Calculated properties

RPBE ΔSCF on r²SCAN+rVV10 geometries gives a surface Ti atom (bonded to 8 Si, and to Cl of the adsorbate; 0.1 Å above the adsorbate-free surface's top heavy atom; one of 3 alike) beside intact adsorbed BCl3 on bare C54-phase TiSi2(001) (0.64 nm⁻² coverage) (remark: its lab check passed, but had no case like this; the thin slab distorts; the surface is metastable, as it has a lower form; its calibration, in a metal, may not carry over) a core-level Ti 2p3/2 binding energy (from the Fermi level, calibrated to one measured line) of 454.00 eV.
r²SCAN ΔSCF on r²SCAN+rVV10 geometries predicts that chlorinated rutile TiO2(110), with 2.6 terminal Cl and 2.6 bridging Cl per nm² (remark: its lab check passed, but had no case like this; the substrate's Ti line converged slowly; its calibration, in a metal, may not carry over) has a core-level Ti 2p3/2 binding energy (interior line, about 6 Å deep, from the vacuum level, calibrated to one measured line) of 464.34 eV.
RPBE ΔSCF on r²SCAN+rVV10 geometries gives a surface Ti atom (bonded to 5 N, and to O of the adsorbate; level with the adsorbate-free surface's top heavy atom) beside intact adsorbed N2O on bare TiN(100) (coverage 0.86 per nm²) (remark: its lab check passed, but had no case like this; its calibration, in a metal, may not carry over; at best metastable, as a reacted form is lower) a core-level Ti 2p3/2 binding energy (from the Fermi level, calibrated to one measured line) of 455.09 eV.
r²SCAN ΔSCF on r²SCAN+rVV10 geometries gives a Ti atom (in C6H18N3Ti; bonded to 3 N, and to 3 Ru of the surface) of the adsorbed product of the step Ti(NMe2)4 → Ti(NMe2)3* + NMe2* on adsorbate-free Ru (0001) facet (0.99 nm⁻² coverage) (remark: its lab check passed, but had no case like this; its calibration, in a metal, may not carry over; the product may have lower forms; less sure for a transition metal in a compound) a core-level Ti 2p3/2 binding energy (from the Fermi level, calibrated to one measured line) of 454.59 eV.
PBEsol ΔSCF on r²SCAN geometries gives the mean line of the regular Ti atoms inside the electrode in a stack of m-HfO2(010) with TiN(001) top and bottom electrodes and 7.5 additional O atoms per nm² (remark: one small model of the interface) a core-level Ti 2p3/2 binding energy (from the Fermi level, calibrated to one measured line) of 455.58 eV.
LAK ΔSCF on r²SCAN geometries gives a Ti atom (bonded to 3 O at 1.88 to 2.54 Å and 4 N at 1.97 to 2.38 Å; 2.4 Å from the defect's centre; in the electrode's outer plane) at an N vacancy (in the electrode's outer plane) in a stack of m-ZrO2(010) with TiN(001) top and bottom electrodes and 5.5 additional O atoms per nm² (remark: atoms' shifts narrowly missed their lab check; one small model of the interface; includes a wider rearrangement of the stack; atoms move off their sites) a core-level Ti 2p3/2 binding energy (from the Fermi level, calibrated to one measured line) of 456.04 eV and a core-level Ti 2p binding-energy shift (relative to the mean line inside the electrode without the defect) of 1.12 eV.